Computed values

When HfWO5 (I4mm) (at 3 GPa) is calculated with GGA-PBE, the volume is 19.1 Å³ per atom.

When Mo (Fm-3m, No. 225) is calculated with CHGNet 0.3.0 (machine-learned potential) (remark: doubtful: the cell is unstable against strain in DFT), the elastic constant C11 is 164.8 GPa, the elastic constant C12 is 234.9 GPa and the elastic constant C44 is 9.36 GPa.

When PbSnO3 (Amm2, No. 38) (biaxially strained by +2.25% in the (010) plane) is calculated with GGA-PBE (remark: without LO-TO splitting), the highest zone-center phonon is 586 cm⁻¹.

We ran r2SCAN meta-GGA on AlB2P2As (P3m1) (+2% biaxial strain in the (10-10) plane) and found that its calculated band gap is 0.00 eV.

We ran HSE06 hybrid DFT on a free-standing 2D crystal of PtTe2 and found that its calculated smallest direct gap is 1.419 eV.

We ran PW91 on Sc2Y2Al3N7 (Cm, No. 8) (in the Sc2In2Al3N7 lattice) and found that its calculated smallest direct gap is 1.197 eV.

We ran GGA-PBEsol on Cd4N (Pm-3m, No. 221) and found that its volume is 19.2 Å³ per atom.

We ran Stillinger-Weber (force field) on Cd2SSe (P3m1) (at 2 GPa) (remark: without LO-TO splitting) and found that its highest zone-center phonon is 373 cm⁻¹.

We ran SevenNet-0 (machine-learned potential) on a sheet of SnSe (remark: without LO-TO splitting) and found that its highest zone-center phonon is 146 cm⁻¹.

We ran GGA-PBE on HfSi2O6 (C222, No. 21) (under +4.5% shear between [001] and [100]) and found that its electron effective mass is 0.58 electron masses.

When InAlPAs (P3m1) (+1% biaxial strain in the (0001) plane) is calculated with GGA-PBEsol, the strain normal to the (0001) plane is -0.509 %.

We ran GGA-PBE on Pb3HfNb2O9 (Cmmm, No. 65) (biaxially strained by -2.4% in the (001) plane) and found that its density of states within about 0.4 eV of the Fermi level is 0.301 states/eV per atom and its mean in-plane stress, positive in tension is -9.307 GPa.

We ran r2SCAN meta-GGA on Rb2K2Mn3O5 (P-1, No. 2) and found that its largest spin moment on one atom is 4.390 μB.

When GaAl3O6 (R3) (-2% uniaxial strain along [11-20]) is calculated with PET-OMAD-S (machine-learned potential), the energy relative to the unstrained cell is 4.018 meV/atom and the uniaxial stress, positive in tension is -7.246 GPa.

When Na2SiO3 (Cmc21, No. 36) (biaxially strained by +1% in the (010) plane) is calculated with GGA-PBEsol, the electron effective mass is 0.46 electron masses.

We ran PET-OMat-S (machine-learned potential) on B1 VC (biaxially strained by +2% in the (001) plane) and found that its energy relative to the unstrained cell is 14.53 meV/atom and its mean in-plane stress, positive in tension is 12.35 GPa.